{"formula": "hydroxylated (101) surface of α-cristobalite SiO₂, 4.9 OH nm⁻², all single silanols", "case": "reaction O-Si(OEt)3* + O3 → O-Si(OEt)2(OCHMe-OOOH)* (oxidant's insertion; following O-H* + Si(OEt)4 → O-Si(OEt)3* + EtOH; the grafted Si is bonded to one O of the surface), 1.63 nm² surface cell", "xc": "r2SCAN+rVV10", "zero-point correction to the activation barrier (from the adsorbed state) [eV]": -0.16, "zero-point correction to the transition-state energy (relative to the separated reactants) [eV]": -0.14, "zero-point correction to the adsorption energy before reaction [eV]": 0.02, "zero-point correction to the reaction energy (from the separated reactants to the product) [eV]": 0.13}